r2SCAN molecular dynamics predicts that the recoil ejection of CuN from the surface of initially adsorbate-free Cu(111) slab with N added at an areal density of 6.1 nm⁻² (kick along the outward normal to the group CuN as a whole with ligands that it shared with its neighbours, which has 5 Cu-Cu, 1 Cu-N and 3 N-Cu bonds to the surface and whose Cu is outermost, 0.66 nm² cell at 0 K) (remark: not checked against measurements) has an outward kinetic energy left to the Cu once it has escaped (estimated after a recoil of 8.445 eV) of 0.27 eV, an outward kinetic energy left to the Cu once it has escaped (estimated after a recoil of 9.214 eV) of 0.83 eV and an outward kinetic energy left to the Cu once it has escaped (estimated after a recoil of 10.59 eV) of 2.00 eV.